First-principles data

Crystal & Space group & Case & Functional & Remark & Result \\
\hline
GeI3⁺ + H + 2e⁻ channel in electron ionization of gaseous GeHI3 & - & - & ωB97M-V//ωB97X-D3(BJ) & not checked against measurements & thermochemical onset at 0 K 10.60 eV \\
single Ni adatom on Ru(0001), with a quarter layer of O in hcp hollows (2×2) & - & no reaction with the surface & r2SCAN+rVV10 & this method missed its lab check; the slab's magnetism may be an artefact & single-atom adsorption strength relative to the gas-phase atom (higher = more strongly bound) 3.46 eV \\
gas-phase dissociative ionization e⁻ + As(OMe)3 → As(OMe)2⁺ + OCH3 + 2 e⁻ & - & - & r2SCAN-D4//ωB97X-D3(BJ) & not checked against measurements & thermochemical onset at 0 K 10.04 eV \\
gas-phase reaction [Sr(OtBu)2]2 → 2 Sr(OtBu)2 & - & - & a collision-limit estimate on ωB97M(2)//PBE0-D3(BJ) & not checked against measurements & upper-limit estimate of log10(k∞ / s⁻¹) at T = 200 °C -7.2; upper-limit estimate of log10(k∞ / s⁻¹) at T = 300 °C -2.0; upper-limit estimate of log10(k∞ / s⁻¹) at T = 400 °C 1.5 \\
H3PO4-facilitated water attack on cluster-modeled SiO2 (Si(OSiH3)2(OCH3)-OSiH3) with Si-O bond rupture in an aqueous medium & - & 1 M etchant, 3 more waters treated explicitly, associative channel & LC-ωPBE-D3(BJ)/SMD//B3LYP-D4 & this method missed its lab check & Gibbs free energy of association of the separated reactants into the reactant complex at 25 °C 18.3 kJ mol⁻¹; free energy of the Si–O bond-forming transition state TS1 relative to the isolated reactants at 25 °C 69.8 kJ mol⁻¹; free-energy difference at 25 °C (first intermediate, an adduct, minus separated reactants) 65.7 kJ mol⁻¹; Gibbs energy ΔG of transition state 2 (transfer of hydrogen) relative to the infinitely separated reactants at 25 °C 83.4 kJ mol⁻¹; G_rel of intermediate 2 (adduct, 25 °C, reference: reactants at infinite separation) 83.1 kJ mol⁻¹; G(TS3, H transfer) − G(isolated reactants) at 25 °C 85.8 kJ mol⁻¹ \\
clean NiSi(010) slab (Miller indices referred to the Pnma cell with b shortest) & - & surface Si atom (bonded to 4 Ni and Si, and to C of the adsorbate; 0.1 Å above the adsorbate-free surface's top heavy atom) beside reacted CF3 (split into CF2 (on Si) and F (on Si)), surface coverage 0.89 nm⁻² & r2SCAN on r2SCAN+rVV10 geometries & the thin slab distorts; the surface is metastable, as it has a lower form; other products may be lower & ground-state q_Bader(Si) 0.86 e; Bader charge on Si in the core-hole state, including the charge of the hole -0.08 e \\
vdW heterobilayer with WSe2 as the bottom layer and H-WSTe as the top layer (S-W-Te, S at the interface) in AbA CbC registry & - & site letters run upward, cations lowercase and anions uppercase, layers constrained to equal in-plane lattice constants & RPA@PBEsol on r2SCAN+rVV10 geometries & not checked against measurements; sensitive to the layer spacing, which this method didn't relax & relative energy with respect to AbA BaB stacking 12.41 meV per unit cell \\
amorphous InGaZnO4 with a low mass density of 5.53 g cm⁻³ & - & O atom (bonded to 1 In and 3 Zn; 3.94 Å from the defect) at an O vacancy holding one H (charge +1; as H on metal; the missing O was bonded to 1 Ga and 2 Zn; nearest metals Zn at 2.1 Å, Ga at 2.2 Å, Zn at 2.5 Å, Zn at 3.3 Å and Ga at 3.8 Å) & LAK on r2SCAN geometries & such values missed their lab check; a learned potential made the glass; includes a lasting rearrangement of the glass & ¹⁷O C_Q 1.70 MHz \\
Ni(iPr-dad)2 adsorbed on Al/Ni-terminated NiAl(110) & - & iPr-dad: 1,4-diisopropyl-1,4-diazabutadiene & rev-vdW-DF2 & this method missed its lab check on binding energies & harmonic-oscillator adsorption free energy at 10 Pa, 200 °C 0.29 eV; harmonic-oscillator adsorption free energy at 10 Pa, 300 °C 0.59 eV; harmonic-oscillator adsorption free energy at 10 Pa, 400 °C 0.88 eV \\
Al(C2H5)2Cp adsorbed on Al/Co-terminated CoAl(110) & - & - & r2SCAN+rVV10//rev-vdW-DF2 & the same calculation in rev-vdW-DF2 missed its lab check on binding energies; the slab's lower magnetic state isn't used & harmonic-oscillator adsorption free energy at 10 Pa, 200 °C -2.00 eV; harmonic-oscillator adsorption free energy at 10 Pa, 300 °C -1.65 eV; harmonic-oscillator adsorption free energy at 10 Pa, 400 °C -1.32 eV \\
metathesis reaction SiBr4 + AlH(CH3)2 → SiHBr3 + Al(CH3)2Br in the gas phase & - & - & r2SCAN-D4//ωB97X-D3(BJ) & not checked against measurements & enthalpy of the singlet transition state for step 2 of 2 relative to the separated reactants at 298 K -21.2 kJ mol⁻¹ \\
gaseous CoO & - & - & PBE0-D3(BJ) & - & dipole moment μ 4.75 D; HOMO energy level -6.46 eV; calculated HOMO-LUMO gap (E_LUMO − E_HOMO) 3.24 eV; zero-point energy 5.6 kJ mol⁻¹; standard molar entropy at 298 K 232 J/(mol K) \\
GaN(10-10) (initially clean) + 3.0 HCl(ads) per nm² & - & 0.99 nm² surface cell & r2SCAN+rVV10 & from a provisional projection & avg. ICOHP (N–Ga back bonds, intact), before modification, surface N binding 1 added H -7.05 eV; average N-Ga back-bond ICOHP after surface modification (unbroken bonds, surface N with 1 added H) -5.61 eV \\
Si–O bond-breaking reaction of the OH⁻ anion with the zirconium silicate cluster Si(OH)3-OZr(OH)3 in water & - & 1 M etchant, 3 more waters treated explicitly, associative channel & r2SCAN-D4/SMD//B3LYP-D4 & this method missed its lab check; includes the metal's uptake of water; the metal may hold too few waters; forms with a further bridge, which can be much lower, were left out & Gibbs free energy of association of the separated reactants into the reactant complex at 25 °C -74.9 kJ mol⁻¹; free energy of the Si–O bond-forming transition state TS1 relative to the isolated reactants at 25 °C 5.1 kJ mol⁻¹; free-energy difference at 25 °C (first intermediate, an adduct, minus separated reactants) -5.2 kJ mol⁻¹; G_rel of intermediate 2 (adduct, 25 °C, reference: reactants at infinite separation) -26.4 kJ mol⁻¹; ΔG(TS3, Si–O cleavage) vs. separated reactants at 25 °C -14.5 kJ mol⁻¹; Gibbs free energy of the product complex relative to the separated reactants at 25 °C -55.5 kJ mol⁻¹ \\
cluster of 2 Rh atoms on the 2×1-reconstructed Si(100) surface with one F adsorbed on each dimer atom & - & minimum-energy geometry found, adsorbate–surface reaction allowed & HSE06+D3(BJ)//r2SCAN+rVV10 & the same calculation in r2SCAN+rVV10 missed its lab check; an atom lies within the surface; it reacts with the surface, and a lower structure may well be missing & −E_form per atom of the adsorbed cluster, relative to isolated adatoms (positive = stable) 0.27 eV; cohesive energy per atom of the adsorbed cluster, including its bonding to the surface, vs. free atoms (positive = bound) 4.73 eV \\
hydroxylated HfO2 (monoclinic) (-111), 2.3 terminal + 2.3 bridging OH/nm^2 & - & reaction O-H* + (O)2Hf(NMe2)2* → (O)3Hf(NMe2)* + HNMe2 (later ligand exchange; following O-H* + Hf(NMe2)4 → O-Hf(NMe2)3* + HNMe2 and then O-H* + O-Hf(NMe2)3* → (O)2Hf(NMe2)2* + HNMe2; the grafted Hf is bonded to four O of the surface), 1.31 nm² surface cell & transition-state theory on r2SCAN+rVV10 & this method missed its lab check on barriers; may be largely strain; the products lie above the transition state & log₁₀ of the first-order rate constant for crossing the barrier from the start of the path, in s⁻¹, at 100 °C 3.6; log₁₀ of the first-order rate constant for crossing the barrier from the start of the path, in s⁻¹, at 200 °C 5.4; log₁₀ of the first-order rate constant for crossing the barrier from the start of the path, in s⁻¹, at 300 °C 6.6; log₁₀ of the first-order rate constant for crossing the barrier from the start of the path, in s⁻¹, at 400 °C 7.5 \\
unimolecular decomposition of SnF(NH2)(g) to Sn(NH2)(g) and F(g) & - & - & ωB97M-V//ωB97X-D3(BJ) & not checked against measurements & bond dissociation energy at 0 K 5.24 eV \\
amorphous In-Zn-O with In:Zn = 2:1 & - & O atom (bonded to 1 In and 2 Zn; 3.04 Å from the defect) at interstitial H (charge -1; as H on metal; nearest metals Zn at 1.7 Å, In at 2.0 Å, Zn at 2.7 Å, In at 2.8 Å and In at 3.2 Å) & LAK on r2SCAN geometries & such values missed their lab check; a learned potential made the glass; usually not the lowest form at this charge & ¹⁷O C_Q -4.60 MHz \\
bare TiN(100) vs. amorphous SiO2 (4.1 OH nm⁻²) & - & initial uptake of RuO4 after the inhibitor 1,2,4-triazole (100 Pa; a layer with a one-molecule gap in each cell wherever it stays), partial pressure of the precursor: 10 Pa & transition-state theory on optB88-vdW//r2SCAN+rVV10 (no better than guessing on published processes) & r2SCAN+rVV10 missed its lab check on sticking probabilities; first steps on ideal surfaces, not a film's selectivity; one patch of a glass that a learned potential made; the limits are for a further step that takes 1 s or no time; the slab has a lower form; this approach missed its lab check on selectivity; uptake on TiN(100) may be too high & lower bound of log10 of the TiN(100)-to-SiO2 uptake-rate ratio at 150 °C 10.1; lower bound of log10 of the TiN(100)-to-SiO2 uptake-rate ratio at 250 °C 9.0; upper-bound log10 uptake-rate ratio TiN(100)/SiO2 at 150 °C 22.2; upper-bound log10 uptake-rate ratio TiN(100)/SiO2 at 250 °C 21.1 \\
a-InGaZnO (In:Ga:Zn = 1:3:6) & - & Zn atom (with a share of the trapped electrons; neighbours O at 1.90, 2.00 and 2.01 Å; nearest metal In at 2.60 Å; 2.64 Å from the defect) at interstitial H (charge -1; as a hydroxyl; nearest metals Zn at 2.4 Å, Ga at 2.4 Å, Zn at 2.6 Å, Ga at 2.9 Å and Zn at 3.2 Å) & LAK on r2SCAN geometries & such values missed their lab check; a learned potential made the glass; it may ionize in a larger cell; metals trap two of the electrons, and in HSE06 such forms are almost never as stable as charge +1 & ⁶⁷Zn quadrupole coupling C_Q (eQV_zz/h) -15.3 MHz; EFG asymmetry parameter η 0.41 \\
OH-terminated amorphous SiO2 (4.1 OH nm⁻²) & - & reaction O-H* + Ru(chd)(CO)3 → O-Ru(CO)3(chd·H)* (Ru(chd)(CO)3 = tricarbonyl(1,3-cyclohexadiene)ruthenium), surface cell area 1.45 nm², p = 10 Pa & transition-state theory on HSE06-D3(BJ)//r2SCAN+rVV10 & r2SCAN+rVV10 missed its lab check on sticking probabilities; an approximate top, which may be no true saddle; one patch of a glass that a learned potential made; the slab has a lower form & Arrhenius Ea of the reaction from the adsorbed state at 250 °C 0.80 eV; log10(k/s⁻¹) from the adsorbed state at 250 °C 5.7; log10 of the back-reaction rate constant in s⁻¹ at 250 °C 10.2; log10 of the site-normalised forward rate (s⁻¹) at 250 °C, reverse step neglected -0.2 \\
R3m-phase InGaZnO4 doped on the Zn site at Mg/(Mg + Zn) = 25 at.% (3.1×10²¹ Mg atoms/cm³) & - & host crystal with unmixed Ga and Zn layers at its undoped r2SCAN lattice constants, regularly spaced neutral dopants, without spin-orbit effects & r2SCAN meta-GGA & not checked against measurements & host-band free-carrier density normalised to the dopant density 0.00 \\
MgO (magnesium oxide) & Fm-3m & point defect V_Mg, charge +1, spin 3/2, about C2v symmetry, nucleus: O with 5 Mg at 2.12 to 2.23 Å, 2.97 Å from the atom with the most spin & r2SCAN on HSE06 geometries & HSE06, which gave the structure, may spread the hole too far & electric quadrupole interaction constant eQV_zz/h of O-17 -9.94 MHz; atomic spin population (Voronoi partitioning) 0.583 electrons \\
elementary step HCOOH* + F* → HCOO* + HF* on Ir(111) & - & - & harmonic transition-state theory on rev-vdW-DF2 & this method missed its lab check on barriers; a lower minimum lies just before the saddle & lg(kf/s⁻¹) at 200 °C, site-normalised, unit coverages 13.0; lg(kf/s⁻¹) at 300 °C, site-normalised, unit coverages 13.1; lg(kf/s⁻¹) at 400 °C, site-normalised, unit coverages 13.1 \\
gaseous GaMe2(NSi2H6) & - & NSi2H6: disilylamido & PBE0-D3(BJ) & - & electric dipole moment 1.91 D; HOMO energy level -7.42 eV; calculated frontier orbital energy gap 6.81 eV; ZPE 336.6 kJ mol⁻¹; standard molar entropy at 298 K 457 J/(mol K); strongest IR band position (harmonic) 945 cm^-1 \\
4H-SiC & P63mc & Cl on C's site, 4H polytype, charge +2, spin 1/2, on the hexagonal site of C, about Cs symmetry, nucleus: Si with 4 C at 1.89 to 1.91 Å and 1 Si at 2.63 Å, 2.63 Å from the atom with the most spin & PBEsol on HSE06 geometries & rough, as it's sensitive to the k-mesh; the isotropic part lacks core polarization & ²⁹Si isotropic hyperfine coupling constant -1.99 MHz; axial component b of the ²⁹Si hyperfine tensor (A∥ = a + 2b) -1.33 MHz \\
cubic indium oxide & - & point defect O_i, charge +1, spin 1/2, about C1 symmetry, nucleus: In with 6 O at 2.16 to 2.23 Å, 4.69 Å from the atom with the most spin & r2SCAN on HSE06 geometries & the isotropic part lacks core polarization & isotropic hyperfine coupling constant a_iso for ¹¹⁵In -7.77 MHz; axial hyperfine parameter b for indium-115 (with A∥ = a + 2b) 0.60 MHz \\
CN/Mo(110) & - & surface cell area 1.12 nm² & r2SCAN+rVV10//rev-vdW-DF2 & - & average formation energy ΔE_form per adsorbed species at 0.9 adsorbates/nm², with gaseous CH4, NH3 and H2 as references 0.56 eV; average formation energy ΔE_form per adsorbed species at 1.8 adsorbates/nm², with gaseous CH4, NH3 and H2 as references 0.47 eV; average formation energy ΔE_form per adsorbed species at 2.7 adsorbates/nm², with gaseous CH4, NH3 and H2 as references 0.55 eV; average formation energy ΔE_form per adsorbed species at 3.6 adsorbates/nm², with gaseous CH4, NH3 and H2 as references 0.57 eV; average formation energy ΔE_form per adsorbed species at 4.5 adsorbates/nm², with gaseous CH4, NH3 and H2 as references 0.67 eV; average formation energy ΔE_form per adsorbed species at 5.3 adsorbates/nm², with gaseous CH4, NH3 and H2 as references 0.76 eV \\
ordinary Hf–O bond in the vicinity of the interface of amorphous HfO2 on amorphous InGa3Zn2O8 & - & 3.0 Å into the amorphous HfO2 from interface 1, total charge 0, reaction: Hf-O + H2O → Hf-OH + H-O & HISS + transition-state theory with a kT/h prefactor & one path at one site in one model; a route with other bond changes is lower; an end point may not be fully relaxed; may include a change elsewhere in the stack; the products have a lower arrangement; not checked against measurements & log10 kr (s⁻¹, ZPE-corrected, T = 125 °C) 3.8; log10 kr (s⁻¹, ZPE-corrected, T = 400 °C) 7.8 \\
aqueous cleavage of the Ti-N bond of Ti(OOH)(OH)2-NHTi(OH)3 (a cluster model of titanium nitride in peroxide) by HO2⁻ (keeping its O-O bond) & - & microsolvated by 3 extra waters, 1 mol/L etchant, metal binds the entering ligand first & PBE0-D3(BJ)/SMD//B3LYP-D4 & this method missed its lab check; includes the metal's uptake of water; the metal may hold too few waters; forms with a further bridge, which can be much lower, were left out & Gibbs free energy of association of the separated reactants into the reactant complex at 25 °C -42.6 kJ mol⁻¹; Gibbs free energy of the first intermediate (bond intact, new non-water ligand on the metal) relative to the separated reactants at 25 °C -29.8 kJ mol⁻¹; ΔG‡ of TS2 (2 H transfers) measured from the separated reactants at 25 °C -2.8 kJ mol⁻¹; ΔG(IM2) relative to isolated reactants (bond unbroken, new metal-bound group other than H₂O, T = 25 °C) -49.6 kJ mol⁻¹; G_rel of TS3 (Ti–O formation + H transfer, 25 °C, zero at isolated reactants) -42.4 kJ mol⁻¹; Gibbs free energy of the third intermediate (bond intact, new non-water ligand on the metal) relative to the separated reactants at 25 °C -65.7 kJ mol⁻¹ \\
gaseous ZrClI & - & name: chloroiodozirconium & ωB97M-V//ωB97X-D3(BJ) & not a one-electron transition, so may not be a spectrum's first strong band & ΔE_relax (cation, neutral geometry → cation geometry) -0.24 eV \\
F-43m SiGe containing 8.7×10²⁰ cm⁻³ of Bi_Ge defects (3.7% of Ge sites) & - & ordered alloy, periodic dopants in charge state q = 0, undoped lattice parameters from r2SCAN, w/o SOC & TASK on r2SCAN geometries & the same calculation in HSE06 missed its lab check & calculated host band gap change from the same number of free electrons alone (jellium countercharge, no dopant atoms) -0.029 eV; optical effective mass m*_opt of the dopant-free host with as many extra electrons and a uniform neutralizing background 0.359 m_0; unscreened plasma energy ħω_p of the undoped host at the same electron density in jellium 1.82 eV \\